DFT results

O at the Σ3 (112)[1-10] symmetric tilt grain boundary (coherent twin) in bcc W (interstitial, 8.13 solute atoms per nm²) was studied in r²SCAN + Landauer transport (remark: this method missed its lab check on pure metals' clean boundaries; may not be converged), where its additional specific resistance due to the solute equals 0.631 fΩ m², its AR equals 1.63 fΩ m², its average probability of electron reflection equals 57.7 % and its Landauer conductance per unit area equals 0.3546 ×10¹⁵ S/m². the Ta-doped Σ3 (112)[1-10] symmetric tilt grain boundary of fcc Ir (replacing Ir, 5.52 solute atoms per nm²) was studied in PBEsol + Landauer transport (remark: the same calculation in r2SCAN missed its lab check on pure metals' clean boundaries; the solute hardly binds there; the solute's site lies off the boundary plane; may not be converged), where its additional specific resistance due to the solute equals 0.322 fΩ m², its AR equals 0.884 fΩ m², its average probability of electron reflection equals 64.0 % and its Landauer conductance per unit area equals 0.7237 ×10¹⁵ S/m². Within LAK + Landauer transport, N at the Σ7 (321) symmetric tilt boundary with a [-111] tilt axis in fcc copper (at interstitial sites, 1.05 atoms nm⁻² of solute) (remark: the same calculation in r2SCAN missed its lab check on pure metals' clean boundaries; may not be converged) is found to have an additional specific resistance due to the solute of 0.155 fΩ m², an AR of 0.317 fΩ m², an average probability of electron reflection of 26.6 % and a Landauer conductance per unit area of 0.8379 ×10¹⁵ S/m². Within LAK + Landauer transport, magnesium impurity at the Σ5 (310)[001] symmetric tilt boundary in fcc rhodium (replacing Rh, 1.09 solute atoms per nm²) (remark: the same calculation in r2SCAN missed its lab check on pure metals' clean boundaries; may not be converged) is found to have an additional specific resistance due to the solute of -0.008 fΩ m², an AR of 0.494 fΩ m², an average probability of electron reflection of 54.1 % and a Landauer conductance per unit area of 1.094 ×10¹⁵ S/m². Within r²SCAN + Landauer transport, the Mg-doped Σ13 (510)[001] symmetric tilt grain boundary of bcc Mo (replacing Mo, 1.32 solute atoms per nm²) (remark: this method missed its lab check on pure metals' clean boundaries; may not be converged) is found to have an additional specific resistance due to the solute of 0.222 fΩ m², an AR of 0.810 fΩ m², an average probability of electron reflection of 50.0 % and a Landauer conductance per unit area of 0.6172 ×10¹⁵ S/m².